Calculated properties

revTPSS gives Mg$_2$SnTe$_4$ (space group I-42m) a mean atomic volume of 36.2 A^3/atom.
rev-vdW-DF2 predicts that ordered Ga$_{0.5}$Al$_{0.5}$S (space group P-6m2) has a compression modulus of 35 GPa.
HSE12 predicts that Hg3MgS4 (space group Amm2) (+1.2% shear strain between [001] and [010]) has a theoretical band gap of 1.46 eV.
DFT (PBEsol) gives Ga4Sb3N (space group Pm-3m) a heat of formation of 0.48 eV/atom.
DFT (r2SCAN) predicts that Ti$_2$VSi$_2$ (space group P4/mbm) has a theoretical band gap of 0.00 eV.
DFT (PBEsol) predicts that TaMoSi$_2$C$_4$ (space group P3m1) has a theoretical density of 6.684 g/cm3, a nearest-neighbor distance averaged over all atoms of 1.942 Å, a lattice constant a of 3.166 Å, a c-axis lattice parameter of 21.82 Å and an average distance from the Ta site to its 4 nearest neighbors of 2.048 Å.
GW (G₀W₀@r²SCAN) gives RuO$_4$ (space group C2/c) (+1% (001) biaxial strain) a theoretical band gap of 4.90 eV.
DFT (PBEsol) gives CdH12TeO9 (space group R3) (remark: without LO-TO splitting) an ω$_{max}$(Γ) of 3100 cm^-1.
rev-vdW-DF2 gives SnPtS$_4$ (space group P3m1) a compression modulus of 43 GPa.
r²SCAN+D3(BJ) gives InGaSSe (space group R3m) (+1.6% biaxial strain in the (0001) plane, other dimensions held) a theoretical band gap of 0.81 eV.
PET-OMat-S (machine-learned potential) predicts that AgSi$_2$Sb$_2$As (space group Cc) has a compression modulus of 51 GPa.
DFT (r2SCAN) gives ordered FrZn$_{0.5}$Cd$_{0.5}$As (space group P-6m2) a mean atomic volume of 34.3 A^3/atom.
optB88-vdW gives NiRuCu3 (space group Imm2) (+1.12% shear strain between [010] and [100]) a theoretical band gap of 0.00 eV.
PBEsol+D3(BJ) gives ordered GaTe$_{0.25}$Se$_{0.5}$S$_{0.25}$ (space group P3m1) an effective mass of electrons of 0.13 m_e.
DFT (r2SCAN) predicts that CaPtGa$_6$ (space group P4/mmm) (-0.5% (001) biaxial strain) has a lattice constant a of 4.273 Å, a c-axis lattice parameter of 8.215 Å, a theoretical density of 7.235 g/cm3, a nearest-neighbor distance averaged over all atoms of 2.617 Å, a shortest center-to-vertex distance in the Ca coordination polyhedron of 3.256 Å and a longest Ca–neighbour distance in the first coordination sphere of 3.433 Å.
PBEsol+DMFT predicts that VGe$_2$ (space group P6$_2$22) (+3.6% (11-20) biaxial strain) has a largest local d moment surviving at long times in the paramagnet of 0.419 μB, a maximum short-time (τ = 0) d-shell moment of 1.965 μB and a m*/m$_{band}$ of 1.363.